{"formula": "orthorhombic ZnSnPAs", "sg": "I2_12_12_1", "xc": "r2SCAN", "mean electron effective mass [m_e]": 0.06}
{"formula": "rhombohedral CuAuV2O6", "sg": "R3", "xc": "r2SCAN", "remark": "doubtful: it relaxed to a cell whose proportions differ from the given one's by over 8%", "mean electron effective mass [m_e]": 2.75}
{"formula": "Cd2Si2P3Bi", "sg": "C2", "xc": "LDA", "mean electron effective mass [m_e]": 0.14}
{"formula": "monoclinic SrSnSe2", "sg": "Cm", "xc": "mBJ", "mean electron effective mass [m_e]": 0.24}
{"formula": "orthorhombic SrCaBeP2", "sg": "Cmc2_1", "xc": "PBEsol", "mean electron effective mass [m_e]": 0.40}
{"formula": "tetragonal MgSc2ZrN4", "sg": "I-42m", "xc": "PBEsol", "mean electron effective mass [m_e]": 1.49}
{"formula": "monoclinic SrCaZnTeO6", "sg": "Cm", "xc": "HSE06", "mean electron effective mass [m_e]": 0.38}
{"formula": "TaIrSi", "sg": "F-43m", "xc": "WC", "mean electron effective mass [m_e]": 0.25}
{"formula": "rhombohedral BeCd4Se5", "sg": "R3m", "xc": "r2SCAN", "mean electron effective mass [m_e]": 0.12}
{"formula": "Ti2Pt2GeSi", "sg": "R3m", "xc": "r2SCAN", "mean electron effective mass [m_e]": 0.57}
{"formula": "ZrSi3C4", "sg": "P-4m2", "xc": "GFN1-xTB (tight binding)", "mean electron effective mass [m_e]": 0.83}
{"formula": "monoclinic Y2AlGaO6", "sg": "P2_1/c", "xc": "PBEsol", "mean electron effective mass [m_e]": 0.49}